| Compound | Case | Theory | Remark | Segregation energy from a substitutional site in bulk Ru (negative if bound) [eV] |
|---|---|---|---|---|
| chlorine at the (20-21)[1-210] symmetric tilt grain boundary in hcp ruthenium | solute on the Ru site 1.3 Å away from the interface plane, boundary area of 0.72 nm² per solute atom | DFT-r2SCAN | this method missed its lab check | -1.18 |